[r2SCAN+rVV10] Hf₄ZrS₅Se₅ (Cm, #8), 2D sheet, thickness 1 layer (remark: doubtful: it includes the strain energy of another functional's geometry): formation energy from the elements = -1.6 eV per atom
[PBEsol] Cu₂HfS₃ (P2₁/m, #11): reciprocal of the direction-averaged inverse hole effective mass = 0.469 m_0, optical transition energy (median) = 3.506 eV
[r²SCAN] Hf4ZrSe10 (C2/m) (remark: doubtful: it includes the strain energy of another functional's geometry): formation energy from the elements = -1.6 eV per atom
[HSE06] Pb₅S₃Te₂ (R3̄m, #166): computed E_g = 0.8 eV
[r²SCAN] BiSbGeO₅ (Cm, #8): theoretical density = 6.903 g/cm3, average nearest-neighbour interatomic distance = 1.908 angstrom, cell parameter a = 5.398 angstrom, length of lattice vector b = 15.88 angstrom, cell length c = 5.427 angstrom, lattice parameter β (conventional cell) = 91.53 degrees
[GAM] RuI₃ (P6₃/mcm, #193), neutral O at an interstitial site, 24-site supercell, μ_I at the I-rich limit (remark: doubtful: it includes the strain energy of another functional's geometry): defect formation energy = -0.1 eV
[optB88-vdW] K₂LiAg₃V₂O₈ (P4̄, #81): conduction-band effective mass = 0.84 m_0
[GW (G0W0@PBEsol)] MgCd₂SSe₂ (Imm2, #44): computed minimum vertical band gap = 2.134 eV
[MACE-MPA-0 (machine-learned potential)] CaMgPd₂Si₂ (P3̄m1, #164), substitutional Pt impurity at the Pd site, 1 of 18 replaced: substitutional energy = -0.6 eV
[LDA] Ta₂Ru (101) surface (P4/mmm, #123), 12.1 Å thick film: vacuum work function = 4.5 eV
[PBEsol] Fr₂RbScF₆ (Fm3̄m, #225), substitutional Ti impurity at the Sc site, 1 of 4 replaced: substitutional energy = 2.7 eV
[optPBE-vdW] Ni₆BSi₂ (P31m, #157), substitutional Ge impurity at the Si site, 1 of 6 replaced: DOS within ~0.4 eV of E_F = 0.518 states/eV per atom
[HSEsol] LaYFe₂CGe₂ (010) surface (Cm, #8), 8.0 Å thick film: computed E_g = 0.0 eV
[r²SCAN] Pb₃SnSSe₃ (Amm2, #38), neutral Se vacancy (next to 4 Pb and 2 Sn), cell size N_atoms = 32: average outward breathing displacement of the defect's nearest neighbours = -0.102 angstrom, maximum host-atom displacement = 0.542 angstrom
[PBEsol] Ta₃Co₂Cu (P4/mmm, #123): computed E_g = 0.0 eV
[PBEsol] InGa₆AlP₈ (P1, #1), neutral P vacancy (site 6 of 8), pure-element reservoirs, 32-atom supercell: defect formation energy = 1.9 eV